Simulation summary

amorphous InGaZnO₄ generated with a cooling rate of 270 K/ps, Zn atom (bonded to 4 O; 2.36 Å from the defect) at interstitial H (charge +1; as a hydroxyl; nearest metals Zn at 2.4 Å, In at 2.6 Å, Ga at 2.6 Å, In at 2.8 Å and In at 2.9 Å) by DFT (r2SCAN) (remark: not checked against measurements; a learned potential made the glass; without the cell's charged background, about 0.2 eV higher per unit of positive charge; with the core hole its sign may differ) -> initial-state ΔBE(Zn 1s) vs. the Zn mean in the defect-free film 0.14 eV, initial-state Zn 1s core-level binding energy shift relative to the same atom in the defect-free structure 0.08 eV